cubic perovskite CsCdF3 (Pm-3m) was studied in r²SCAN, where its electronic permittivity by r2SCAN equals 2.50.
MgBe2Se3 (Cmc21) was studied in r²SCAN, where its electronic permittivity by r2SCAN equals 5.16.
Within r²SCAN, SnGeSe$_2$ (Pmc2$_1$) is found to have an electronic permittivity by r2SCAN of 14.24.
Within r²SCAN, K$_3$BP$_2$ (P4$_2$/mnm) is found to have an electronic permittivity by r2SCAN of 3.74.
In the lab, LiF (Fm-3m) shows an electronic permittivity of 1.9 (table mostly at 300 K). LiF (Pm$\bar{3}$n) was studied in r²SCAN, where its electronic permittivity by r2SCAN equals 1.67.
Within r²SCAN, Na$_4$PbO$_4$ (P$\bar{1}$) is found to have an electronic permittivity by r2SCAN of 3.19.
PbSn$_3$O$_8$ (Cmmm) was studied in r²SCAN, where its electronic permittivity by r2SCAN equals 4.69.
Within r²SCAN, MgSiO$_2$(OH)$_2$ (P2$_1$/c) is found to have an electronic permittivity by r2SCAN of 3.05.